SCAN+rVV10 predicts that Cr on the Al site in D03-ordered triiron aluminide (1 in 8) (remark: doubtful) has a density of states within about 0.4 eV of the Fermi energy of 0.758 states/eV per atom, a spin polarization near EF of -49.49 %, a cell spin magnetic moment of 57.3 μ_B and a largest atomic spin magnetic moment of 2.628 μ_B.

r²SCAN+SOC gives WTi3C4 in I4/mmm a density of states within about 0.4 eV of the Fermi energy of 0.283 states/eV per atom.

LDA gives Sb4Se3 in R-3m a density of states within about 0.4 eV of the Fermi energy of 0.116 states/eV per atom.

PBEsol gives a neutral Sr vacancy defect (12-fold site) in Sr3Zn2Sn2 in Immm (35-atom cell) a density of states within about 0.4 eV of the Fermi energy of 0.574 states/eV per atom.

r2SCAN predicts that a neutral Zr vacancy defect (site 3 of 3) in HfZr3 in Pmm2 (32-atom cell) has a density of states within about 0.4 eV of the Fermi energy of 0.945 states/eV per atom.

PBEsol gives neutral Rh on the Nb site in NbRhPtPd in I-4m2 (32-atom cell) a density of states within about 0.4 eV of the Fermi energy of 0.794 states/eV per atom.

HSE06 predicts that a neutral Sr-on-Pt antisite (12-fold site) in SrPt3P in Pm (30-atom cell) has a density of states within about 0.4 eV of the Fermi energy of 0.351 states/eV per atom.

r²SCAN+SOC predicts that a neutral Pt-on-Ge antisite (site 2 of 3) in Ca2NbPt3Ge4 in P-4m2 (30-atom cell) has a density of states within about 0.4 eV of the Fermi energy of 0.479 states/eV per atom.

r2SCAN predicts that a neutral B vacancy (site 2 of 2) in Ta4B3Sn in P63/mmc (48-atom cell) has a density of states within about 0.4 eV of the Fermi energy of 0.281 states/eV per atom.

LDA predicts that neutral Ga on the Al site in Ti3Ir2CuGaAl2 in Amm2 (27-atom cell) has a density of states within about 0.4 eV of the Fermi energy of 0.516 states/eV per atom.

r2SCAN predicts that a neutral W-on-Rh antisite (site 1 of 2) in MgWRh6 in P4/mmm (32-atom cell) has a density of states within about 0.4 eV of the Fermi energy of 0.757 states/eV per atom.

LDA gives WMo2CrN4 in P3m1 (remark: doubtful: the average over energy may be far from the value at the Fermi level itself, and can even change the other way) a density of states within about 0.4 eV of the Fermi energy of 0.499 states/eV per atom.

PBEsol predicts that Au substituting for Pd in YPdAs2 in C2/m (1 in 8) (remark: doubtful: this method may have relaxed the cell to another structure than the given one) has a density of states within about 0.4 eV of the Fermi energy of 0.619 states/eV per atom.

r2SCAN predicts that Cu substituting for Ni in Ni3C in P6322 (1 in 18) has a density of states within about 0.4 eV of the Fermi energy of 0.603 states/eV per atom.

r²SCAN+SOC predicts that La7Ir3 in P63mc has a density of states within about 0.4 eV of the Fermi energy of 1.000 states/eV per atom.

vdW-DF3-opt1 predicts that a neutral Mo vacancy in TaNb2Mo2Si10 in Fmmm (45-atom cell) has a density of states within about 0.4 eV of the Fermi energy of 0.369 states/eV per atom.

HSE06 gives Ta substituting for Zr in ZrNbCu2Si4 in P4mm (1 in 4) a density of states within about 0.4 eV of the Fermi energy of 0.162 states/eV per atom.

PBEsol gives Sc on the Nb site in Nb3Te in Pm-3n (1 in 24) a density of states within about 0.4 eV of the Fermi energy of 0.516 states/eV per atom.

r2SCAN gives neutral Co on the Ti site in TiCo4Cu in F-43m (24-atom cell) (remark: doubtful) a density of states within about 0.4 eV of the Fermi energy of 0.896 states/eV per atom, a spin polarization near EF of -57.53 %, a cell spin magnetic moment of 26.17 μ_B and a largest atomic spin magnetic moment of 2.071 μ_B.

OFR2 predicts that WHf2S6 in P-31m has a density of states within about 0.4 eV of the Fermi energy of 0.553 states/eV per atom.

HSE06 gives Sn3Si4C3 in P1 a density of states within about 0.4 eV of the Fermi energy of 0.151 states/eV per atom.

r²SCAN+rVV10 gives a neutral Ti vacancy defect in TiCo2Pt in P4/mmm (32-atom cell) a density of states within about 0.4 eV of the Fermi energy of 0.602 states/eV per atom, a spin polarization near EF of -80.05 %, a cell spin magnetic moment of 18.17 μ_B and a largest atomic spin magnetic moment of 1.679 μ_B.

r2SCAN predicts that a neutral interstitial H atom in Zr3TiN4 in I4/mmm (32-atom cell) has a density of states within about 0.4 eV of the Fermi energy of 0.376 states/eV per atom.

PBEsol predicts that EuCd2Sb2 in P-3m1 (remark: doubtful) has a density of states within about 0.4 eV of the Fermi energy of 1.169 states/eV per atom.